First-principles data

| Compound | Symmetry | Case | Theory | Calculated E_gap [eV] |
|---|---|---|---|---|
| ScIr3 | #221 | at the lattice parameters of VIr3 | r²SCAN | 0.00 |